Simulation summary

HSE06 at r2SCAN's lattice run on bixbyite In2O3 (Ia-3), Na on In's site, charge -2, S6 symmetry finished: ⟨d(Na–O)⟩ over 6 O neighbors of the defect Na = 2.353 Å
r2SCAN+rVV10 run on initially bare Ru(10-10), after adsorbing 4.4 I per nm², 0.92 nm² cell (remark: r2SCAN+rVV10's magnetism here may be an artefact) finished: number of back bonds broken in the simulation cell = 0
PBEsol on HSE06 geometries run on zinc-blende Si0.5Ge0.5, Y-on-Si substitution (YSi), an ordered alloy, charge 0, spin 1/2, about Cs symmetry, nucleus: Si with 4 Ge at 2.39 to 2.40 Å, 5.5 Å from the atom with the most spin, mean of 3 alike (remark: sensitive to the k-mesh) finished: spin-up minus spin-down electron count in the atom's Voronoi cell = 0.018 electrons
DD-r2SCAN run on tetragonal SrTiO3 (I4/mcm), Ru on Ti's site, net spin 3 μB at charge +1 and 2 μB at charge 0 (remark: the carrier changes its orbital on the way; depends on the cell's size; may include a distortion of the host itself; such barriers missed their lab check, and real ones can be far lower) finished: Marcus barrier height for electron trapping at the defect with charge +1 = 0.14 eV, classical hole capture barrier at charge 0 from the configuration coordinate diagram = 0.51 eV, activation barrier for capture of a hole at charge 0, Marcus model = 0.45 eV
r2SCAN+rVV10 run on pristine W(110) slab, band of the symmetric C-H stretch of CH2 bonded to C and Ru (2 modes per cell) at the reacting site after the step Ru(dmbd)(CO)3 → Ru(dmbd)(CO)2* + CO* (dmbd = 2,3-dimethylbutadiene), lateral cell size 1.1 nm² (remark: such values missed their lab check in r2SCAN+rVV10; the product may have lower forms) finished: harmonic frequency ω of the band's lowest-frequency mode = 3114 1/cm, highest harmonic normal-mode frequency within the band = 3119 1/cm
r2SCAN molecular dynamics run on initially bare Si(100), with buckled dimers (p(2×2)), then modified (added F: 5.1 per nm²), recoil ejection of SiF from the surface, kick along the outward normal to the group SiF as a whole, which has 3 Si-Si bonds to the surface and whose Si lies 1.51 Å below the highest atom, 1.18 nm² cell at 0 K, one trajectory after a recoil of 8.243 eV finished: ΔPE at 9.11 fs = 0.98 eV, ΔPE at 19.12 fs = 2.89 eV, ΔPE at 31.21 fs = 4.45 eV, ΔPE at 46.28 fs = 5.14 eV, ΔPE at 62.44 fs = 5.47 eV, ΔPE at 83.3 fs = 5.95 eV
r2SCAN with half a core hole run on a-In–Ga–Zn–O with cation ratio In:Ga:Zn = 2:1:3, O atom (neighbours Ga at 1.81 Å (which has 4 O), Zn at 2.05 Å (4 O), In at 2.16 Å (6 O)), no defects, quench #5, broadening = 1 eV, energy calibrated to expt. ZnO peak (remark: such values missed their lab check; a learned potential made the glass) finished: O K-edge onset energy (σ = 0.25 Mb) = 531.43 eV, normalized first moment of the O K-edge XAS spectrum over 528–548 eV = 538.64 eV, O K-edge absorption peak energy (single peak) = 536.4 eV
ωB97M-V/C-PCM//B3LYP-D4 run on aqueous Ge(OH)-OGeOH + OH⁻ reaction (Ge–O cleavage, GeO cluster model), associative attack at 1 molar etchant, with 3 more water molecules included explicitly (remark: this method missed its lab check; the change with temperature is unreliable) finished: common logarithm of the transition-state theory (TST) rate per bond per second in 1 molar etchant at 80 °C = 1.5
PBEsol on HSE06 geometries run on 3C-SiC (F-43m, No. 216), Co-on-Si substitution (CoSi), 3C polytype, charge -1, spin 2, about D2d symmetry, nucleus: Co with 4 C at 1.99 Å, part of the defect and with the most spin (remark: transition-metal guests' couplings missed their lab check; not a gapped ground state in this method; the orbital term is left out, and may be large) finished: ⁵⁹Co Fermi contact coupling constant = -55.5 MHz, ⁵⁹Co dipolar hyperfine term A_dip (A_∥ = A_iso + 2A_dip) = 7.95 MHz
HSE06 hybrid DFT run on β-Ga2O3 (C2/m, No. 12), Be-on-Ga substitution complexed with an In-on-Ga substitution (BeGa–InGa), charge 0, spin 1/2, on the Ga site with 4 O at a mean 1.84 Å and the Ga site with 6 O at a mean 2.00 Å, about C1 symmetry, nucleus: O with 1 Be at 1.84 Å, 1 Ga at 2.10 Å and 1 In at 2.22 Å, with the most spin finished: atomic p spin population ρ_p (PAW sphere) = 0.707 electrons
DD-PBE0 on HSE06 geometries run on zinc-blende GaAs (F-43m, No. 216), Mn-on-Ga substitution (MnGa), charge -1, spin 5/2, about Td symmetry, nucleus: As with 4 Ga at 2.44 to 2.45 Å, 6.2 Å from the atom with the most spin, mean of 12 alike (remark: the isotropic part lacks core polarization) finished: ⁷⁵As isotropic hyperfine coupling constant a_iso = 4.79 MHz, ⁷⁵As dipolar hyperfine coupling A_dip (A∥ = A_iso + 2A_dip) = 0.55 MHz
ωB97M-V/C-PCM//B3LYP-D4 run on breaking of the silicon-oxygen (Si-O) bond of Si(CF3)(OH)2-OSiH3, a cluster model of a low-k film or a silane monolayer, by HF in water, associative attack at 1 molar etchant, with 3 more water molecules included explicitly (remark: this method missed its lab check) finished: reactant-complex free energy at 25 °C, referenced to the free reactants = 19.1 kJ mol⁻¹, G_rel of the 1st TS (Si–F formation with 2-fold H transfer, 25 °C, separated reactants as reference) = 38.5 kJ mol⁻¹, relative free energy ΔG of the adduct IM1 at 25 °C (separated reactants taken as zero) = 22.0 kJ mol⁻¹, ΔG of the second intermediate vs. separated reactants (adduct, 25 °C) = 28.6 kJ mol⁻¹, Gibbs free energy of the product complex relative to the separated reactants at 25 °C = 18.8 kJ mol⁻¹
HSE06 on r2SCAN geometries run on a-In–Ga–Zn–O with cation ratio In:Ga:Zn = 1:1:2, O atom (neighbours Zn at 1.95 Å (which has 4 O), In at 2.16 Å (5 O), In at 2.17 Å (5 O); 3.26 Å from the defect) at an O vacancy with one H 3.6 Å away (charge 0; as H on metal; the missing O was bonded to 1 In, 1 Ga and 2 Zn; the metals nearest to the vacant site are In at 2.0 Å, In at 2.0 Å, Zn at 2.1 Å, Ga at 2.6 Å and Zn at 3.3 Å) (remark: a learned potential made the glass; it may ionize in a larger cell; this form is never the stable one in HSE06) finished: local s spin magnetization inside the PAW sphere = 0.010 electrons, p-electron spin moment of the atom within its PAW sphere = 0.040 electrons
GGA-PBEsol run on ZnO with dual cation substitution by Na (4.17%) and B (4.17%) in the layered-hexagonal (h-BN-type) phase, layers held planar, cell and ions relaxed to zero stress, single Zn44Na2B2O48 SQS cell (remark: not checked against measurements) finished: a lattice parameter = 3.376 Å, lattice constant c = 4.570 Å
r2SCAN meta-GGA run on amorphous Ga-Zn oxide (Ga:Zn = 5:1), O atom (bonded to 2 Ga and 1 Zn; 3.04 Å from the defect) at an O vacancy with one H 2.9 Å away (charge -1; as H on metal; the missing O was bonded to 3 Ga; the metals nearest to the vacant site are Ga at 1.6 Å, Ga at 1.6 Å, Ga at 2.1 Å, Ga at 3.4 Å and Ga at 3.4 Å) (remark: not checked against measurements; a learned potential made the glass; metals trap two of the electrons; without the cell's charged background, about 0.2 eV higher per unit of positive charge; with the core hole its sign may differ) finished: initial-state O 1s core-level shift (CLS) from the mean O binding energy in the defect-free film = -0.02 eV, initial-state ΔBE(O 1s) vs. the same atom without the defect = 0.15 eV
TASK on r2SCAN+rVV10 geometries run on a shorted capacitor of polar (Pca21) Hf0.5Zr0.5O2 (001) between W(110) electrodes, 8 cation planes thick, ordered alloy, bcc W strained to fit the film, abrupt single-domain model, polarization counted from cubic fluorite, with Sr in place of all the outermost cations and 1 O removed for each outermost cation at its top interface, polarized away from the top interface (remark: not checked against measurements) finished: n-type Schottky barrier shift at the top interface with respect to the stoichiometric case = -0.60 eV
r2SCAN meta-GGA run on a-In–Ga–Zn–O with cation ratio In:Ga:Zn = 2:1:2, O atom (bonded to 3 In and 1 Ga; to 2 In and 1 Ga without the defect; 3.38 Å from the defect) at an O vacancy with one H 2.1 Å away (charge -1; as H on metal; the missing O was bonded to 3 In and 1 Zn; the metals nearest to the vacant site are Zn at 1.7 Å, In at 1.7 Å, In at 2.1 Å, In at 2.6 Å and Zn at 3.6 Å) (remark: not checked against measurements; a learned potential made the glass; it may ionize in a larger cell; metals trap two of the electrons, and in HSE06 such forms are almost never as stable as charge +1; without the cell's charged background, about 0.2 eV higher per unit of positive charge; with the core hole its sign may differ) finished: initial-state O 1s core-level shift (CLS) from the mean O binding energy in the defect-free film = 0.34 eV, initial-state ΔBE(O 1s) vs. the same atom without the defect = 0.07 eV
RPBE on rescaled r2SCAN geometries run on Al3Ti (I4/mmm, No. 139), free-standing 2.28 nm thick (112) film, D0_22 structure, 10 atomic layers thick (remark: functionals differ widely on its moments) finished: maximum atomic magnetic moment = 0.00 μ_B
r2SCAN+rVV10 run on β-Si3N4(0001) with 6.0 NH2/nm² and 6.0 NH/nm², band of the N-H stretch of weakly hydrogen-bonded NH2 bonded to Hf and Si (the lower in wavenumber of 2 such; one mode per cell) at the reacting site after the step N-H* + HfBr4 → N-HfBr3* + HBr, lateral cell size 1.5 nm² (remark: the product may have lower forms) finished: mean bond distance of the stretching bonds = 1.025 Å, k_∥ (Cartesian, interatomic, along the bond) = 36.6 eV/Å², hydrogen-to-bromine distance in the hydrogen bond = 2.37 Å
r2SCAN ΔSCF on r2SCAN+rVV10 geometries run on pristine cobalt (0001) substrate, surface Co atom (bonded to 9 Co, and to C of the adsorbate; 0.1 Å above the adsorbate-free surface's top heavy atom; one of 2 alike) beside the adsorbed product of the step Co(C5H5)(CO)* → Co(C5H5)* + CO* (earlier: CoCp(CO)2 dissociates at its bond to CO), 1.19 nm⁻² coverage (remark: its lab check passed, but had no case like this; the product may have lower forms; about the mean of a spin-split line) finished: Co 2p3/2 binding energy shift relative to the substrate peak = 0.36 eV, initial-state Co 2p3/2 chemical shift referenced to the substrate signal = 0.01 eV, core-hole screening contribution to the Co 2p3/2 BE shift relative to the substrate signal = 0.35 eV
HSE06 on r2SCAN geometries run on amorphous In-Ga oxide (In:Ga = 1:5), O atom (bonded to 1 In and 2 Ga; 3.65 Å from the defect) at an O vacancy holding one H (charge -1; as H on metal; the missing O was bonded to 4 Ga; nearest metals Ga at 1.4 Å, Ga at 1.8 Å, Ga at 2.3 Å, Ga at 2.5 Å and Ga at 3.3 Å) (remark: such values missed their lab check; a learned potential made the glass; it may ionize in a larger cell; metals trap two of the electrons, and in HSE06 such forms are almost never as stable as charge +1) finished: ¹⁷O QCC (C_Q) = 5.09 MHz
r2SCAN+rVV10 run on amorphous GeSe2, reaction Se-Se + CH3OH → Se-OCH3 + H-Se of one molecule with one Se-Se bond, at one 2.38 Å bond picked for a low transition state, with the attacked Se bonded to 1 Ge and 1 Se, and the leaving Se to 1 Ge and 1 Se at an angle of 96° to the bond, in the product (remark: a learned potential made the glass) finished: Se–Se distance between the attacked center and the leaving atom = 3.23 Å, Se(attacked)–O(molecule) distance = 1.83 Å, internuclear distance r from the transferred H to the O of the attacking molecule = 5.37 Å, distance between the leaving-group selenium and the transferring hydrogen = 1.49 Å
r2SCAN with HSE06 band edges run on zinc-blende ZnS (F-43m, No. 216), interstitial Pd (Pd_i) (remark: a lower state may be missing; less sure for a partly filled d or f shell; a charge may not be stable; the host's gap may be too narrow) finished: ε(+2/+1) − E_v = 0.25 eV, E_c − ε(+2/+1) = 3.13 eV
ωB97M-V/SMD//B3LYP-D4 run on first intermediate in the aqueous oxidation of the Ge-Si bond of Ge(OH)3-SiH3 (a cluster model of SiGe) by H2O2 with HCl, 3 further explicit waters, etchant at 1 mol/L, its parts already together, multistep oxidation; at this point: with the bond broken and nothing in its place finished: intrinsic atomic orbital (IAO) charge on the Ge center = 0.89 e, IAO partial charge of the leaving silicon atom = 1.02 e